Task: estimate the HSE06+D3 result for C10H10O2S2 (space group C2/c, #15) (biaxially strained by +0.75% in the (010) plane).
Answer: calculated minimum direct band gap 4.774 eV, elastic strain energy -0.029 meV atom⁻¹ and mean in-plane stress σ∥ (positive = tensile) 0.161 GPa

Task: estimate the hybrid DFT (HSE06) result for FrK2NbO4 (space group I-42m).
Answer: mean atomic volume 22.4 Å³/atom

Q: What does r²SCAN+rVV10+SOC give for Cd3HfRh8 (space group P3m1, #156) (in the Mg3HfRh8 lattice)?
A: The D(E) averaged from about 0.4 eV below to about 0.4 eV above EF is 0.687 states/eV per atom.

Task: estimate the DFT-PBEsol result for FeSn5 (space group I4/mcm, #140).
Answer: vt (polycrystal) 1.452 km/s and elastic Debye temperature θD 171.4 K